Calculated properties

Within LAK, MgPt₂In (space group I4/mmm, no. 139) (under biaxial strain of +1.5% in the (001) plane) is found to have a D(E) averaged from about 0.2 eV below to about 0.2 eV above E_F of 0.326 states/eV per atom and a Fermi-surface average of v_F of 8.256 10⁵ m/s.

Within GW (G0W0@r2SCAN), ordered SrS₀.₂₅Se₀.₇₅ (space group R-3m, no. 166) is found to have a calculated lowest direct bandgap of 4.373 eV.

Within GGA-PBEsol, Hf₂ZrVN₄ (space group P3m1, no. 156) (keeping the Hf₂ZrTaN₄ lattice) is found to have a D(E) averaged from about 0.2 eV below to about 0.2 eV above E_F of 0.511 states/eV per atom.

Within r²SCAN, GaAlB₂N₄ (space group R3m, no. 160) is found to have a ΔH_f of -0.88 eV per atom.

Hg₂Zn₅STe₆ (space group R3m, no. 160) was studied in GGA-PBEsol, where its frequency of the lowest Γ-point optical mode (negative values denote imaginary frequencies) equals 16.48 cm⁻¹.

cubic SrRuO₃ (space group Pm-3m, no. 221) was studied in r²SCAN, where its D(E) averaged from about 0.4 eV below to about 0.4 eV above E_F equals 0.273 states/eV per atom, its spin polarisation in the vicinity of the Fermi level equals -55.92 %, its highest Gamma-point phonon wavenumber of the calculated cell equals 710.2 cm⁻¹ and its maximum site-projected spin moment equals 1.268 Bohr magnetons. Experiment gives SrRuO3 (perovskite, Pnma) an ordered moment of 1.4 μB (for Ru, neutron diffraction).

Within GGA-PBEsol, SrSeO₄ (space group I4₁/a, no. 88) (-2.25% biaxial strain parallel to (001), zero out-of-plane strain) (remark: without LO-TO splitting) is found to have a highest Γ-point phonon frequency of 868 cm⁻¹.

Within GGA-PBEsol, Hf₂TaCN₂ (space group I4/mmm, no. 139) is found to have a calculated band gap of 0.00 eV.